Within r²SCAN+D3, orthorhombic bismuth selenide in Pnma, no. 62 is found to have a density of 7.65 g/cm^3 and an energy relative to competing phases of 11 meV/atom. Experiment gives Bi2Se3 (hexagonal, R-3m) a density of 7.5 g/cm³ (298 K). Ti6Os7P5 in P-6, no. 174 was studied in r2SCAN, where its density equals 11.61 g/cm^3, its energy relative to competing phases equals 114 meV/atom, its cohesive energy equals 6.41 eV per atom and its density of states at the Fermi level equals 0.59 per eV per atom. RhVO4 (rhodium vanadate) in P21, no. 4 was studied in r2SCAN, where its density equals 5.96 g/cm^3, its energy relative to competing phases equals -36 meV/atom and its cohesive energy equals 5.43 eV per atom. Within r2SCAN, BaSrSnO4 in C2/m, no. 12 is found to have a density of 6.17 g/cm^3, an energy relative to competing phases of 14 meV/atom and a cohesive energy of 5.25 eV per atom. Within r²SCAN+rVV10, LiCdI3 in P3m1, no. 156 is found to have a density of 4.84 g/cm^3, an energy relative to competing phases of 46 meV/atom and a cohesive energy of 2.39 eV per atom. Within r²SCAN+rVV10, ferroelectric cesium dihydrogen arsenate is found to have a density of 3.67 g/cm^3, an energy relative to competing phases of -18 meV/atom and a cohesive energy of 3.99 eV per atom. In the lab, CsH2AsO4 (I-42d) shows a density of 3.53 g/cm³ (single crystal). SO2 in Aea2 was studied in r²SCAN+D4, where its density equals 2.03 g/cm^3. Experimentally, SO2 (phase not stated) has a density of 1.9 g/cm³. HS2O3Cl3 in P-1, no. 2 was studied in r²SCAN+D4, where its density equals 2.11 g/cm^3 and its energy relative to competing phases equals 239 meV/atom. Within LAK, LiSrP in P63/mmc, no. 194 is found to have a density of 3.10 g/cm^3 and an energy relative to competing phases of -65 meV/atom. Within r²SCAN+rVV10, CoMnSe2 in Pmc21, no. 26 is found to have a density of 4.96 g/cm^3, an energy relative to competing phases of 48 meV/atom and a cohesive energy of 4.03 eV per atom. CsNaSe in P4/nmm, no. 129 was studied in PBE, where its density equals 3.75 g/cm^3, its energy relative to competing phases equals -32 meV/atom and its cohesive energy equals 2.58 eV per atom. Li9Cr2N7 in P1, no. 1 was studied in r2SCAN, where its density equals 2.46 g/cm^3, its energy relative to competing phases equals 56 meV/atom and its cohesive energy equals 3.75 eV per atom. Within r2SCAN, TiReGe in P-62m, no. 189 is found to have a density of 11.33 g/cm^3, an energy relative to competing phases of -62 meV/atom, a cohesive energy of 5.89 eV per atom and a density of states at the Fermi level of 0.21 per eV per atom. GaPO4 in C2 was studied in r2SCAN, where its density equals 2.69 g/cm^3, its energy relative to competing phases equals 28 meV/atom and its cohesive energy equals 5.22 eV per atom. In experiments on GaPO4 (trigonal, P3121), the density is 3.567 g/cm³. Within PBE, BaSbO2Cl in Cmcm is found to have a density of 4.98 g/cm^3, an energy relative to competing phases of -50 meV/atom and a cohesive energy of 4.55 eV per atom. Within r2SCAN, Zr5As3 in P63/mcm, no. 193 is found to have a density of 7.25 g/cm^3, an energy relative to competing phases of 82 meV/atom, a cohesive energy of 5.70 eV per atom and a density of states at the Fermi level of 0.84 per eV per atom.